| compound | space group | system | functional | metastable transition level above valence band (+1/0) [eV] | metastable transition level below conduction band (+1/0) [eV] | metastable transition level above valence band (-2/-3) [eV] | metastable transition level below conduction band (-2/-3) [eV] | metastable transition level above valence band (-3/-4) [eV] | metastable transition level below conduction band (-3/-4) [eV] |
|---|---|---|---|---|---|---|---|---|---|
| HfO2 | Pca21 | Sr on Hf's site next to Sr on Hf's site | HSE06 | 0.62 | 5.46 | 1.95 | 4.14 | 1.58 | 4.50 |